Computed values

Q: What does r2SCAN with HSE06 band edges give for substitutional La on the Ca site (La_Ca) in double perovskite Ba2CaTeO6 (growth conditions giving the lowest defect formation energy)?
A: The defect formation energy ΔHD,q (q = +1, EF = EV) is -2.70 eV and the defect formation energy ΔHD,q (q = -1, EF = EV) is 6.38 eV.

Q: What does r2SCAN with HSE06 band edges give for substitutional Co on the Mg site (Co_Mg) in MgGeP2 (space group I-42d) (growth conditions giving the lowest defect formation energy)?
A: The defect formation energy ΔHD,q (q = -3, EF = EV) is 8.09 eV.

Q: What does r²SCAN give for the (001) surface of BaF3 (space group Pmmn) (ending in 2 F over Ba)?
A: The sphere-integrated magnetisation of the outermost fluorine atoms is 0.46 μB.

Q: What does r²SCAN give for the (010) surface of ZnSeO4·H2O (space group C2/c) (ending in half a plane of Zn over 2 O)?
A: The surface energy σ is 0.53 J m⁻².

Q: What does r²SCAN give for a (10-12)-oriented surface of EuAuAs (space group P6_3/mmc) (top layer AuAs, then 2 Eu)?
A: The sphere-integrated magnetisation of the outermost europium atoms is 6.87 μB.

Q: What does r2SCAN+rVV10 with HSE06 band edges give for Y vacancy in YAuS2 (space group R-3m) (remark: further charges may be stable)?
A: The (+/2-) charge transition level above the VBM is 0.88 eV, the (+/2-) charge transition level below the CBM is 1.88 eV, the (2-/3-) charge transition level above the VBM is 1.24 eV and the (2-/3-) charge transition level below the CBM is 1.52 eV.

Q: What does r²SCAN give for a neutral O monovacancy (V_O) in Ruddlesden-Popper Ca3Ti2O7 (4a position, fractional coordinates 0, 0.32, 0.55, oxygen-rich environment)?
A: The defect formation enthalpy ΔHf is 5.34 eV.

Task: estimate the r2SCAN with HSE06 band edges result for Ba vacancy in Ba2TiSnO6 (space group Fm-3m) (in the growth that favours it most).
Answer: defect formation energy ΔHD,q (q = +2, EF = EV) 3.50 eV, defect formation energy ΔHD,q (q = 0, EF = EV) 4.86 eV, defect formation energy ΔHD,q (q = -1, EF = EV) 5.06 eV and defect formation energy ΔHD,q (q = -2, EF = EV) 5.75 eV

Q: What does r2SCAN with HSE06 band edges give for a Si interstitial (Si_i) in 4H-SiC (space group P6_3mc) (remark: further charges may be stable)?
A: The (4+/2+) charge transition level above the VBM is 1.23 eV, the (4+/2+) charge transition level below the CBM is 1.91 eV, the (2+/0) charge transition level above the VBM is 2.52 eV and the (2+/0) charge transition level below the CBM is 0.62 eV.

Task: estimate the r2SCAN with HSE06 band edges result for substitutional F on the S site (F_S) in α-NaSbS2 (remark: further charges may be stable).
Answer: (+/-) charge transition level above the VBM 0.90 eV and (+/-) charge transition level below the CBM 0.68 eV

Task: estimate the r2SCAN with HSE06 band edges result for a Li antisite on the Te site (Li_Te) in LiVO2(TeO3) (space group P2_12_12_1) (growth conditions giving the lowest defect formation energy).
Answer: formation energy ΔEf with the Fermi level at the center of the bandgap 3.27 eV

Q: What does HSE06 give for interstitial Co in ZrO2 (space group Pca21)?
A: The 300 K emission peak width (FWHM) for capture of a CBM electron by the +2 charge state is 0.74 eV.

Task: estimate the r²SCAN result for a (112)-oriented surface of La2Au4GeSi3 (space group P-4m2) (top layer AuSi, then La2Au2GeSi).
Answer: directionally averaged tensile surface stress 1.8 N/m

Q: What does r2SCAN+rVV10 give for a (0001)-oriented surface of BaMg2P2 (space group P-3m1) (top layer a half-occupied layer of Ba, then P) (remark: The ionisation energy lies outside the usual range, so it may be wrong)?
A: The displacement of surface barium atoms away from the middle of the slab is -0.42 Å.

Task: estimate the HSE06 result for a (100)-oriented surface of CuIn2AsTe2 (space group I-4m2) (top layer CuIn2AsTe2, then CuIn2AsTe2, from the bulk band edges).
Answer: E_vac − E_VBM 5.05 eV

Q: What does r2SCAN with HSE06 band edges give for N on S's site in BiCuPtS3 (space group P212121) (site 4a at 0.24 0.13 0.91, in the growth that favours it most)?
A: The defect formation energy ΔHD,q (q = +1, EF = EV) is 3.62 eV, the defect formation energy ΔHD,q (q = 0, EF = EV) is 3.61 eV and the defect formation energy ΔHD,q (q = -1, EF = EV) is 3.62 eV.

Q: What does r²SCAN give for a substitutional B impurity neighboring a H interstitial defect (B_Ge–H_i) in diamond-cubic Ge (remark: at or just beyond a band edge in HSE06)?
A: The (0/2-) charge transition level above the VBM is 0.58 eV.

Q: What does HSE06 give for a (001)-oriented surface of CaGa2S4 (space group Fddd) (top layer a half-occupied layer of Ca, then S, Ga2S2, S and Ca, from the bulk band edges)?
A: The E_vac − E_CBM is 1.53 eV.

Q: What does r²SCAN give for the (001) surface of HfTi2Pt4Sb4 (space group I-42m) (ending in half a plane of Pt over Sb, from the bulk band edges)?
A: The E_vac − E_CBM is 3.68 eV.

Task: estimate the HSE06 result for Pd2S3 (space group Cmcm).
Answer: calculated monolayer band gap 1.40 eV

Q: What does RPA+ on HSE06's orbitals give for Si_i migration in GaN (wurtzite, 2+ charge state) (remark: In r2SCAN a form with the displaced host atom further from the guest, or the host further rearranged, lies up to 0.3 eV below the lowest compact form; this method missed its lab check)?
A: The (0 0 1) in-plane migration barrier is 1.14 eV.

Task: estimate the HSE06 result for the (101) surface of KSmF4 (space group Pnma) (ending in F over half a plane of F, K, half a plane of F and Sm, from the bulk band edges) (remark: 4f levels left out).
Answer: E_vac − E_VBM 9.31 eV

Q: What does r²SCAN give for a (001)-oriented surface of LaZn2GaAl (space group Imm2) (top layer La, then Ga)?
A: The vacuum work function is 2.33 eV.

Task: estimate the r2SCAN+rVV10 with HSE06 band edges result for a Se antisite on the Zn site (Se_Zn) in Zn3TeSe2 (space group Cc) (site 4a: 0.03 0.41 0.02).
Answer: number of unpaired electrons (q = +2) 0.00, number of unpaired electrons (q = +1) 1, number of unpaired electrons (q = 0) 0.00, number of unpaired electrons (q = -1) 1 and number of unpaired electrons (q = -2) 0.00

Q: What does r2SCAN+rVV10 give for a (001)-oriented surface of ZrTe3 (space group P2_1/m) (top layer 2 Te, then Zr)?
A: The vacuum work function is 5.01 eV.

Q: What does r2SCAN with HSE06 band edges give for a H interstitial defect (H_i) in β-Al2TiO5 (space group Cmcm)?
A: The (+/0) charge transition level above the VBM is 3.85 eV, the donor ionization energy (+/0) is 0.90 eV, the acceptor ionization energy (0/-) is 4.11 eV and the (0/-) charge transition level below the CBM is 0.64 eV.

Q: What does r²SCAN give for the (10-14) surface of HfTiN2 (space group R-3m) (ending in HfTiN2 over HfTiN2)?
A: The directionally averaged tensile surface stress is 4.3 N/m.

Q: What does PBE0 give for Mg on In's site next to N on O's site in bixbyite In2O3 (space group Ia-3)?
A: The (2+/+) charge transition level above the VBM is 2.33 eV and the (+/-) charge transition level above the VBM is 2.73 eV.

Q: What does r²SCAN give for a (001)-oriented surface of SrMnGe (space group P4/nmm) (top layer Sr, then Ge, from the bulk band edges)?
A: The E_vac − E_VBM is 2.04 eV.

Task: estimate the r2SCAN+rVV10 with HSE06 band edges result for substitutional Sb on the Sn site (Sb_Sn) in 2H-SnS2 (space group P-3m1).
Answer: (+/0) charge transition level above the VBM 1.53 eV, donor ionization energy (+/0) 0.79 eV, acceptor ionization energy (0/-) 1.74 eV and (0/-) charge transition level below the CBM 0.58 eV

Q: What does r2SCAN+rVV10 give for TaPtSe5 (space group Cmcm)?
A: The repeat distance per layer in the bulk is 6.35 Å and the closest interlayer contact distance is 3.79 Å.

Q: What does r2SCAN with HSE06 band edges give for a H interstitial defect (H_i) in pyrochlore Lu2Sn2O7 (growth conditions giving the lowest defect formation energy)?
A: The defect formation energy ΔHD,q (q = +1, EF = EV) is -1.43 eV and the defect formation energy ΔHD,q (q = -1, EF = EV) is 5.32 eV.